DFT results

Fe2IrAl3 (P4/mmm), (101) surface, 11.0 Å film by PBEsol+DMFT → largest long-lived d-shell local moment in the paramagnetic state 2.440 μ_B, highest instantaneous on-site magnetic moment of the d electrons 2.645 μ_B
W2VMoS2Te5Se (No. 1) by PBEsol+DMFT → largest long-lived d-shell local moment in the paramagnetic state 0.295 μ_B, highest instantaneous on-site magnetic moment of the d electrons 1.882 μ_B, quasi-particle mass in units of the bare band mass 1.119
V6AlSn (Pm-3), Zn substituting for Al, 1 in 4 by PBEsol+DMFT → largest long-lived d-shell local moment in the paramagnetic state 0.490 μ_B, highest instantaneous on-site magnetic moment of the d electrons 1.969 μ_B
(100) YMnVSi2 surface (No. 119), 3.8 Å film by PBEsol+DMFT → largest long-lived d-shell local moment in the paramagnetic state 1.210 μ_B, highest instantaneous on-site magnetic moment of the d electrons 2.327 μ_B, quasi-particle mass in units of the bare band mass 1.927
VW4CN4 (P3m1), P substituting for N (site 4 of 4), 1 in 16 by PBEsol+DMFT → largest long-lived d-shell local moment in the paramagnetic state 0.131 μ_B, highest instantaneous on-site magnetic moment of the d electrons 1.714 μ_B
(010) La2ScTiO6 surface (No. 14), 8.5 Å film by PBEsol+DMFT → largest long-lived d-shell local moment in the paramagnetic state 0.918 μ_B, highest instantaneous on-site magnetic moment of the d electrons 1.345 μ_B
CsFe2S3 (No. 12), neutral Cs-site vacancy, 24-atom cell by PBEsol+DMFT → largest long-lived d-shell local moment in the paramagnetic state 0.955 μ_B, highest instantaneous on-site magnetic moment of the d electrons 2.076 μ_B
Co2Ag2Cu3 (No. 12) by PBEsol+DMFT → largest long-lived d-shell local moment in the paramagnetic state 1.227 μ_B, highest instantaneous on-site magnetic moment of the d electrons 1.703 μ_B, quasi-particle mass in units of the bare band mass 3.925